{"compound": "Cs2SnAs2", "space_group": "Ibam", "system": "holes", "method": "HSE06 + spin-orbit coupling", "highest power factor over relaxation time (with a coefficient of at least 100 microvolt per K, 300 K) [×10¹⁰ W/(m K² s)]": 4.1}
{"compound": "MgPTe3", "space_group": "No. 12", "system": "free holes", "method": "HSE06 + spin-orbit coupling", "highest power factor over relaxation time (300 K) [×10¹⁰ W/(m K² s)]": 13, "highest power factor over relaxation time (600 K) [×10¹⁰ W/(m K² s)]": 26, "highest power factor over relaxation time (900 K) [×10¹⁰ W/(m K² s)]": 32}
{"compound": "Y4N2SeS2", "space_group": "No. 12", "system": "conduction electrons", "method": "r2SCAN + spin-orbit coupling", "highest power factor over relaxation time (300 K) [×10¹⁰ W/(m K² s)]": 8.7, "highest power factor over relaxation time (600 K) [×10¹⁰ W/(m K² s)]": 18, "highest power factor over relaxation time (900 K) [×10¹⁰ W/(m K² s)]": 25}
{"compound": "Ag2Al2TeS3", "space_group": "C2", "system": "electrons", "method": "r2SCAN + spin-orbit coupling", "highest power factor over relaxation time (300 K) [×10¹⁰ W/(m K² s)]": 1.9, "highest power factor over relaxation time (600 K) [×10¹⁰ W/(m K² s)]": 5.3, "highest power factor over relaxation time (900 K) [×10¹⁰ W/(m K² s)]": 9.5}
{"compound": "α-molybdenum ditelluride", "system": "free holes", "method": "r2SCAN + spin-orbit coupling", "remark": "The undoped crystal's own electrons and holes change the coefficient by 10 μV/K or more up to 10¹⁹ per cm³ at 900 K, and the second set's often at heavier doping and lower temperature too. Those values, of which some even have their sign reversed, hang on the gap, and on giving electrons and holes the same relaxation time. r2SCAN usually makes a gap too narrow. HSE06 gives these bands a gap of 1.15 eV", "highest power factor over relaxation time (300 K) [×10¹⁰ W/(m K² s)]": 12, "highest power factor over relaxation time (600 K) [×10¹⁰ W/(m K² s)]": 28, "highest power factor over relaxation time (900 K) [×10¹⁰ W/(m K² s)]": 48}
{"compound": "CaSrGe", "space_group": "No. 62", "system": "conduction electrons", "method": "r2SCAN + spin-orbit coupling", "remark": "The undoped crystal's own electrons and holes change the coefficient by 10 μV/K or more up to 10¹⁸ per cm³ at 900 K, and the second set's often at heavier doping and lower temperature too. Those values hang on the gap, and on giving electrons and holes the same relaxation time. r2SCAN usually makes a gap too narrow. HSE06 gives these bands a gap of 0.86 eV", "highest power factor over relaxation time (with a coefficient of at least 100 microvolt per K, 300 K) [×10¹⁰ W/(m K² s)]": 3.2, "highest power factor over relaxation time (with a coefficient of at least 100 microvolt per K, 600 K) [×10¹⁰ W/(m K² s)]": 11}
{"compound": "chalcopyrite AlGaAs2", "space_group": "No. 122", "system": "free holes", "method": "r2SCAN + spin-orbit coupling", "highest power factor over relaxation time (300 K) [×10¹⁰ W/(m K² s)]": 9.9, "highest power factor over relaxation time (600 K) [×10¹⁰ W/(m K² s)]": 35, "highest power factor over relaxation time (900 K) [×10¹⁰ W/(m K² s)]": 68}
{"compound": "YZrF7", "space_group": "P21", "system": "electrons", "method": "r2SCAN + spin-orbit coupling", "highest power factor over relaxation time (300 K) [×10¹⁰ W/(m K² s)]": 8.8, "highest power factor over relaxation time (600 K) [×10¹⁰ W/(m K² s)]": 10, "highest power factor over relaxation time (900 K) [×10¹⁰ W/(m K² s)]": 9.0}